First-principles data

Task: estimate the DFT-r2SCAN result for cubic Be4Na10Si4O17 (P-43m, #215).
Answer: static relative permittivity 7.6

Q: What does r2SCAN+rVV10 give for MgTe (R3m) (at 300 K)?
A: The median free path of the heat carriers is 91 nm, the median velocity of the phonons responsible for heat conduction is 1.9 km s⁻¹ and the median phonon lifetime (heat-carrying modes) is 48 ps.

Task: estimate the DFT-r2SCAN result for cubic Nb3Te (Pm-3n, #223).
Answer: mean αL (1000 K) 9.0 ppm/°C and mean αL (1300 K) 9.1 ppm/°C

Task: estimate the r2SCAN with spin–orbit coupling result for holes in the valence band of triclinic Pb2Se5 (P1, #1) (remark: The undoped crystal's own electrons and holes change the coefficient by 10 μV/K or more up to 10¹⁸ per cm³ at 300 K, up to 10¹⁹ at 600 K and up to 10²⁰ at 900 K, and the second set's often at heavier doping and lower temperature too. Those values, of which some even have their sign reversed, hang on the gap, and on giving electrons and holes the same relaxation time. r2SCAN usually makes a gap too narrow. HSE06 gives these bands a gap of 0.59 eV).
Answer: maximum PF/τ at 300 K 12 ×10¹⁰ W/(m K² s), maximum PF/τ at 600 K 31 ×10¹⁰ W/(m K² s) and maximum PF/τ at 900 K 46 ×10¹⁰ W/(m K² s)